First-principles data

a single Pt adatom on Mg(0001) | r2SCAN+rVV10 | shortest distance to an Mg atom at the transition state of the lowest-barrier hop: 2.47 Å | vertical distance above the clean surface's outermost atom at the saddle of the minimum-barrier hop: 1.53 Å | absolute Hirshfeld spin moment of the adatom at the saddle point of the easiest hop: 0.00 μB